Computed values

Within DFT (r2SCAN), trigonal Ni₇Au₂ (P-31m, No. 162) is found to have an unscreened intraband plasma energy of 6.15 eV, a minimum unscreened ħω_p over polarizations of 5.97 eV, a quasi-static Q_LSPR (−ε_1/ε_2) at 633 nm of 0.81, a solar absorptance at zero transmittance of 27 %, a luminous transmittance of a 10 nm thick film of 24 % and a width of the photon-energy range with hyperbolic dispersion of 0.00 eV.